DFT results

Compound & Space group & Case & Functional & Remark & Result \\
\hline
B1 AgCl & - & uniaxially strained by -0.8% along [001] & MACE-MPA-0 (machine-learned potential) & - & energy relative to the unstrained cell 0.045 meV/atom; uniaxial stress, positive in tension -0.083 GPa \\
PdSn & Pnma & -1% equibiaxial strain in (100) & PBEsol & doubtful & energy relative to the unstrained cell 1.419 meV/atom \\